Simulation summary

With r²SCAN ΔSCF on r²SCAN+rVV10 geometries, we obtain for a surface Ga atom (bonded to 3 O, and to F of the adsorbate; 1.1 Å below the adsorbate-free surface's top heavy atom) beside intact adsorbed MoF6 on clean amorphous InGaZnO4 surface (surface coverage 0.86 nm⁻²) (remark: its lab check passed, but had no case like this; one small patch, and a learned potential made the glass; partly dissociated, with a bond stretched by over 18%; a bond of the surface opens) a Ga 2p3/2 BE shift from the substrate signal of 1.03 eV, a Ga 2p3/2 XPS shift due to initial-state effects, measured from the substrate's own peak of 0.46 eV and a final-state (screening) contribution to the Ga 2p3/2 binding energy shift from the substrate line of 0.57 eV.